{"compound": "clean GaN(0001) with N adatoms, strained by +1.5% in its plane", "system": "reaction 2 N (adatoms) → N2(g) (desorption of a group V dimer) at two adatoms in neighbouring hollows (bare N and bare N), not counting the cost of moving one adatom there from the 2×2 pattern, 1.08 nm² cell", "method": "r²SCAN+rVV10", "remark": "not checked against measurements; a spin crossing wasn't calculated; its electronic state is in doubt", "Ea [eV]": 2.93}
{"compound": "α-cristobalite SiO2(101) with 4.9 Q3 silanols (single Si-OH) per nm²", "system": "reaction O-H* + SiMe3Cl + MeNH2 → O-SiMe3* + MeNH2·HCl (first ligand exchange), 1.63 nm² cell", "method": "rev-vdW-DF2//r²SCAN+rVV10", "remark": "r2SCAN+rVV10 missed its lab check on barriers", "energy barrier measured from the adsorbed state [eV]": 0.73, "relative energy of the transition state (zero = separated reactants) [eV]": -0.62, "reverse barrier height with respect to the products in their adsorbed state [eV]": 1.51, "energetic span δE, max(Ej − Ei) with state j after state i, desorption included [eV]": 1.34}
{"compound": "(111) surface of silicon with every outermost atom terminated by a single hydrogen atom", "system": "etch step (*Si)GeHCl2 → *SiH + GeCl2(g) (GeCl2 leaving), 1.15 nm² cell", "method": "r²SCAN+rVV10", "remark": "this method missed its lab check on barriers", "Ea [eV]": 1.59, "energy barrier for the back reaction from the adsorbed product complex [eV]": 1.04}
{"compound": "(2×1)-reconstructed Si0.5Ge0.5(100) surface with each dimer atom terminated by one hydrogen atom", "system": "etch step (*Ge)(*GeH)(*Si)Si(OH) + H2O(g) → (*Ge)(*Si)Si(OH)2 + *GeH2 (H2O breaking the Si-Ge dimer bond), at the Si that starts bonded to O at 1.66, Si at 2.36, Ge at 2.40 and Ge at 2.46 Å, whose 2.46 Å bond breaks, 1.22 nm² cell", "method": "HSE06-D3(BJ)//r²SCAN+rVV10 with a ωB97M-V cluster correction", "remark": "r2SCAN+rVV10 missed its lab check on barriers; one random arrangement of the alloy", "activation energy Ea with respect to the adsorbed reactant state [eV]": 1.20, "transition state energy ETS referenced to the free reactants [eV]": 0.78, "reverse activation barrier [eV]": 1.90}
{"compound": "bare Cu(111)", "system": "reaction MoCp2H2 → MoH(C5H5)2* + H* (MoCp2H2 = bis(cyclopentadienyl)dihydridomolybdenum), 0.88 nm² cell", "method": "optB88-vdW//r²SCAN+rVV10", "remark": "r2SCAN+rVV10 missed its lab check on barriers", "reaction barrier from the adsorbed state [eV]": 0.66, "ΔETS (vs. separated reactants) [eV]": -0.56}
{"compound": "Cl-covered Si(001)-2×1, with one C atom just under the site", "system": "reaction SiCl2(g) + Cl* → SiCl3* (insertion in a surface bond) at a surface Si atom, 2.36 nm² cell", "method": "RPBE//r²SCAN+rVV10", "remark": "not checked against measurements", "energy barrier measured from the adsorbed state [eV]": 0.85, "relative energy of the transition state (zero = separated reactants) [eV]": 1.02, "barrier for the reverse reaction [eV]": 1.05, "overall activation energy, largest rise from any state to a later one [eV]": 1.16}
{"compound": "amorphous Al2O3 with 7.2×10¹⁴ OH/cm²", "system": "reaction O-H* + Ru(EtCp)2 → O-Ru(EtCp)* + EtCpH (Ru(EtCp)2 = bis(ethylcyclopentadienyl)ruthenium), 1.11 nm² cell", "method": "r²SCAN+rVV10", "remark": "this method missed its lab check on barriers; includes a surface proton's move; one patch of a glass that a learned potential made; the slab has a lower form", "reaction barrier from the adsorbed state [eV]": 2.02}
{"compound": "amorphous TiO2 with 4.1 OH per nm²", "system": "reaction Hf(OiPr)4 → Hf(OiPr)3* + OiPr* (Hf(OiPr)4 = tetraisopropoxohafnium), 1.46 nm² cell", "method": "ωB97M-V//r²SCAN+rVV10", "remark": "r2SCAN+rVV10 missed its lab check on barriers; a lower path may exist; one patch of a glass that a learned potential made", "reaction barrier from the adsorbed state [eV]": 0.87, "ΔETS (vs. separated reactants) [eV]": -2.23}
{"compound": "amorphous HfO2 with 6.7 OH per nm²", "system": "reaction C4H4N* + H2O → pyrrole + OH* at a full inhibitor layer of pyrrole (bound by pyrrole + OH* → C4H4N* + H2O; 3.3 per nm²), 1.19 nm² cell", "method": "r²SCAN+rVV10", "remark": "this method missed its lab check on layers' densities and losses; a higher saddle may lie on the way; one patch of a glass that a learned potential made", "reaction barrier from the adsorbed state [eV]": 0.72, "ΔETS (vs. separated reactants) [eV]": -0.39}
{"compound": "otherwise clean 2×1-reconstructed Si0.25Ge0.75(001)", "system": "reaction H* + H* → H2(g) (recombinative desorption) at the two atoms of one dimer (Si-H and Si-H), 2.51 nm² cell", "method": "rev-vdW-DF2//r²SCAN+rVV10", "remark": "r2SCAN+rVV10 missed its lab check on barriers; one random arrangement of the alloy", "Ea [eV]": 2.26, "reverse barrier height with respect to the products in their adsorbed state [eV]": 0.63}
{"compound": "clean AlN(10-10)", "system": "reaction SiH4(g) → SiH3* + H* (dissociative adsorption; SiH3 goes to the Al atom and H to the N atom) at two top atoms that surface each other across a trough (bare Al and bare N), 1.23 nm² cell", "method": "HSE06-D3(BJ)//r²SCAN+rVV10", "remark": "r2SCAN+rVV10 missed its lab check on barriers", "energy barrier measured from the adsorbed state [eV]": 0.56, "relative energy of the transition state (zero = separated reactants) [eV]": -0.10, "barrier for the reverse reaction [eV]": 1.72}
{"compound": "H12Si108 model of a-Si:H with 10% H", "system": "reaction Si-Si + H2O → Si-OH + H-Si of one molecule with one Si-Si bond, at one 2.34 Å bond picked as typical, with the attacked Si bonded to 4 Si, and the leaving Si to 4 Si at angles of 106°, 106° and 109° to the bond", "method": "r²SCAN on r²SCAN+rVV10 geometries", "remark": "barely checked against measurements; a learned potential made the glass; other bonds change too; probably about 0.2 eV too low, to judge by coupled cluster on molecules; the highest of 2 saddles; a higher saddle may lie on the way", "activation energy relative to the molecule's lowest-energy state next to the bond [eV]": 0.90}